Simulation summary

C2N2NbTaW2 (space group Pmm2), 1/1 SL by DFT-r2SCAN => ΔHf -0.8 eV per atom
TaNbN2 (space group Pmm2), 2 + 2 superlattice by DFT-PBE => ΔHf -1.1 eV per atom
GaInS2, two-dimensional (2D) nanosheet by PBE+rVV10L (remark: doubtful: it includes the strain energy of another functional's geometry) => ΔHf -0.6 eV per atom
antifluorite disodium selenide (space group Fm-3m) by DFT-r2SCAN => ΔHf -1.3 eV per atom; vs experimental value: formation enthalpy = -332.2 kJ/mol (powder, 298.15 K, aqueous solution calorimetry)
AlInN6Sc4 (space group Pmmn), 2/2 SL by DFT-PBE => ΔHf -1.3 eV per atom
InGaSb2 (space group P3m1), 3 + 3 superlattice by PBEsol+D3(BJ) (remark: doubtful: it includes the strain energy of another functional's geometry) => ΔHf 0.0 eV per atom
NbOS, two-dimensional (2D) nanosheet by PBE+D3(BJ) => ΔHf -1.6 eV per atom
Ge2STe (space group Pmc21) by DFT-r2SCAN (remark: doubtful: it includes the strain energy of another functional's geometry) => ΔHf -0.1 eV per atom
Cd2K2PSb (space group P3m1) by PET-OMAD-S (machine-learned potential) => ΔHf -0.3 eV per atom
Ge2TiZr (space group Pmn21) by AM05 (remark: doubtful: it includes the strain energy of another functional's geometry) => ΔHf -0.8 eV per atom
Br3Cl3Cs2W (space group R-3m), 2/2 SL by DFT-PBEsol => ΔHf -1.3 eV per atom
As4CdHg (space group P2221), 2/2 SL by DFT-r2SCAN => ΔHf -0.1 eV per atom
BaCaClN (space group R3m) by r2SCAN+rVV10 => ΔHf -1.7 eV per atom
PtPdTe2SeS (space group Pm), 1 + 1 superlattice by optB88-vdW => ΔHf -0.3 eV per atom
S2ScTl (space group R-3m) by PET-OMat-S (machine-learned potential) => ΔHf -1.4 eV per atom
K2PPb2Sb (space group P3m1) by PET-OMAD-S (machine-learned potential) => ΔHf -0.3 eV per atom
AuInSe2, sheet by r2SCAN+D3(BJ) (remark: doubtful: it includes the strain energy of another functional's geometry) => ΔHf -0.2 eV per atom
HgZnSSe (space group R3m) by PBE+D4 (remark: doubtful: it includes the strain energy of another functional's geometry) => ΔHf -0.5 eV per atom
O6SiSnZn2 (space group R3) by DFT-PBE (remark: doubtful: it includes the strain energy of another functional's geometry) => ΔHf -1.7 eV per atom
Cr2N4TiZr (space group P4/mmm), 1/1 SL by PET-OMat-S (machine-learned potential) => ΔHf -1.1 eV per atom
As2CrMnNi2 (space group Pm), 2/2 SL by PET-OMat-S (machine-learned potential) => ΔHf -0.1 eV per atom
lithium tellurite (Li2TeO3) (space group Cc) by WC (remark: doubtful: it includes the strain energy of another functional's geometry) => ΔHf -1.6 eV per atom
HfSi2Ti (space group Cmmm) by DFT-PBEsol => ΔHf -0.5 eV per atom
NbP2Ta (space group Imm2) by DFT-PBE => ΔHf -1.0 eV per atom